Computed values

Formula, Space group, Case, Method, Remark, Result
"Mo(110), with half a layer of O in threefold hollows (2×1)", -, "Cl atom (bonded to 3 Mo of the surface) of reacted WCl5 (split into Cl4W (on Mo and O) and Cl (on Mo)), coverage 0.89 per nm²", r2SCAN on r2SCAN+rVV10 geometries, other products may be lower, "ground-state QTAIM charge of Cl -0.53 e; Bader charge on Cl in the core-hole state, including the charge of the hole -0.03 e; number of electrons gained by the adsorbate on core-hole formation from Bader analysis, which overestimates the charge transfer 0.56"
(101) face of alpha-cristobalite SiO2 carrying 4.9 hydroxyls per square nanometre as single silanols, -, "Cl atom (in CH3Cl3W; bonded to W; accepting an H bond from O; one of 3 alike) of the adsorbed product of the step O-WCl4* + AlMe3 → O-WMeCl3* + AlMe2Cl (earlier: WCl5 binds at O-H and loses Cl as HCl), coverage = 0.61/nm2", r2SCAN on r2SCAN+rVV10 geometries, the product may have lower forms, "ground-state QTAIM charge of Cl -0.57 e; Bader charge on Cl in the core-hole state, including the charge of the hole 0.07 e; number of electrons gained by the adsorbate on core-hole formation from Bader analysis, which overestimates the charge transfer 0.15; spread of the Cl 2p3/2 initial-state shifts across like atoms (highest minus lowest) 0.54 eV"
TaSi2, P6222, "Cl migration by the interstitial mechanism, at the highest saddle for diffusion in three dimensions, Cl next to 5 Ta and 6 Si, host Si displaced off the lattice sites", r²SCAN, -, QTAIM atomic charge q(Cl) -0.77 e; volume of the Cl atom's Bader basin 15.4 Å3
Ir(111)-(2×2) with 0.25 ML of O in fcc sites, -, "Cl atom (in Cl4Mo; bonded to Mo, and to Ir of the surface; Cl-Mo 2.50 Å, Cl-surface Ir 2.40 Å; one of 2 alike) of reacted MoCl5 (split into Cl4Mo (on Ir and O) and Cl (on Ir)), coverage = 0.98/nm2", r2SCAN on r2SCAN+rVV10 geometries, other products may be lower, "ground-state QTAIM charge of Cl -0.41 e; Bader charge on Cl in the core-hole state, including the charge of the hole 0.03 e; number of electrons gained by the adsorbate on core-hole formation from Bader analysis, which overestimates the charge transfer 0.72; spread of the Cl 2p3/2 initial-state shifts across like atoms (highest minus lowest) 0.41 eV"
Cu(111) (clean surface), -, "Cl atom (bonded to W) of intact adsorbed WCl5, coverage = 1.14/nm2", r2SCAN on r2SCAN+rVV10 geometries, "may be in another magnetic state; a charge-transfer final state, so the main line may lie higher", "Bader charge on Cl in the core-hole state, including the charge of the hole 0.02 e; number of electrons gained by the adsorbate on core-hole formation from Bader analysis, which overestimates the charge transfer 0.99"
bare Ta(110), -, "Cl atom (bonded to 3 Ta of the surface) of the adsorbed product of the step HfCl4 → HfCl3* + Cl*, coverage 0.81 per nm²", r2SCAN on r2SCAN+rVV10 geometries, the product may have lower forms, "ground-state QTAIM charge of Cl -0.72 e; Bader charge on Cl in the core-hole state, including the charge of the hole -0.17 e; number of electrons gained by the adsorbate on core-hole formation from Bader analysis, which overestimates the charge transfer 0.50"
hydroxyl-terminated wurtzite ZnO(0001) with bridging OH at a surface density of 5.6 nm⁻², -, "Cl atom (bonded to Cl) of intact adsorbed Cl2, coverage = 0.92/nm2", r2SCAN on r2SCAN+rVV10 geometries, "the slab has an unscreened polarization field; partly dissociated, with a bond stretched by over 18%; at best metastable, as a reacted form is lower; a bond of the surface opens; less sure, as electrons probably drifted into a level that the hole pulls down", "Bader charge on Cl in the core-hole state, including the charge of the hole 0.07 e; number of electrons gained by the adsorbate on core-hole formation from Bader analysis, which overestimates the charge transfer 0.48"
unpassivated germanium (100) in the p(2×2) tilted-dimer structure, -, "Cl atom (bonded to Ti; one of 3 alike) of intact adsorbed TiCl4, coverage = 0.78/nm2", r2SCAN on r2SCAN+rVV10 geometries, -, "ground-state QTAIM charge of Cl -0.60 e; Bader charge on Cl in the core-hole state, including the charge of the hole 0.01 e; number of electrons gained by the adsorbate on core-hole formation from Bader analysis, which overestimates the charge transfer 0.30; spread of the Cl 2p3/2 initial-state shifts across like atoms (highest minus lowest) 0.16 eV"
clean TiN(100), -, "Cl atom (bonded to Ti of the surface) of reacted PCl3 (split into Cl2P (on Ti) and Cl (on Ti)), coverage = 0.86/nm2", r2SCAN on r2SCAN+rVV10 geometries, other products may be lower, "ground-state QTAIM charge of Cl -0.68 e; Bader charge on Cl in the core-hole state, including the charge of the hole -0.01 e; number of electrons gained by the adsorbate on core-hole formation from Bader analysis, which overestimates the charge transfer 0.45"
monoclinic zirconium dioxide, P21/c, "Cl on the O site next to Mg on the Zr site, charge -1, on the O site with 3 Zr at 2.05 to 2.16 Å, atom: Cl with 1 Mg at 2.32 Å, 2 Zr at 2.46 to 2.54 Å and 6 O at 2.70 to 2.96 Å, part of the defect", r²SCAN, -, Cl Bader charge q (ground state) -0.72 e
"HfO2(-111) (monoclinic, hydroxylated, 2.3 terminal OH nm⁻² + 2.3 bridging OH nm⁻²)", -, "Cl atom (bonded to Si; accepting an H bond from O) of intact adsorbed SiMe2Cl2, coverage = 0.76/nm2", r2SCAN on r2SCAN+rVV10 geometries, "partly dissociated, with a bond stretched by over 18%; at best metastable, as a reacted form is lower", "ground-state QTAIM charge of Cl -0.78 e; Bader charge on Cl in the core-hole state, including the charge of the hole 0.01 e; number of electrons gained by the adsorbate on core-hole formation from Bader analysis, which overestimates the charge transfer 0.12"
clean NiAl(110), -, "Cl atom (bonded to W, and to Ni of the surface) of intact adsorbed WCl6, coverage = 1.08/nm2", r2SCAN on r2SCAN+rVV10 geometries, "partly dissociated, with a bond stretched by over 18%; may be in another magnetic state; at best metastable, as a reacted form is lower", "ground-state QTAIM charge of Cl -0.50 e; Bader charge on Cl in the core-hole state, including the charge of the hole -0.04 e; number of electrons gained by the adsorbate on core-hole formation from Bader analysis, which overestimates the charge transfer 0.72"
bare Rh(111), -, "Cl atom (in Cl2Ti; bonded to Ti, and to Rh of the surface; one of 2 alike) of the adsorbed product of the step TiCl3* → TiCl2* + Cl* (earlier: TiCl4 dissociates at its bond to Cl), coverage 1.01 per nm²", r2SCAN on r2SCAN+rVV10 geometries, the product may have lower forms, "ground-state QTAIM charge of Cl -0.59 e; Bader charge on Cl in the core-hole state, including the charge of the hole -0.03 e; number of electrons gained by the adsorbate on core-hole formation from Bader analysis, which overestimates the charge transfer 0.64"
bare CoSi2(111) slab whose topmost trilayer is Si–Co–Si, -, "Cl atom (in Cl2Ga; bonded to Ga) of reacted GaCl3 (split into Cl2Ga (on Co and Si) and Cl (on Co and Si)), coverage = 0.91/nm2", r2SCAN on r2SCAN+rVV10 geometries, other products may be lower, "ground-state QTAIM charge of Cl -0.53 e; Bader charge on Cl in the core-hole state, including the charge of the hole 0.07 e; number of electrons gained by the adsorbate on core-hole formation from Bader analysis, which overestimates the charge transfer 0.67"
cubic gold, Fm-3m, "Cl interstitial, alternative low-energy site, Cl coordinated by 6 Au, 2.06 Å from the nearest ideal Au position", r²SCAN, -, QTAIM atomic charge q(Cl) -0.40 e; volume of the Cl atom's Bader basin 15.0 Å3
"Al2O3(0001) (α phase, clean surface)", -, "Cl atom (bonded to Al of the surface) of reacted SiMe2Cl2 (split into C2H6ClSi (on O) and Cl (on Al)), coverage = 0.73/nm2", r2SCAN on r2SCAN+rVV10 geometries, other products may be lower, "ground-state QTAIM charge of Cl -0.84 e; Bader charge on Cl in the core-hole state, including the charge of the hole 0.02 e; number of electrons gained by the adsorbate on core-hole formation from Bader analysis, which overestimates the charge transfer 0.13"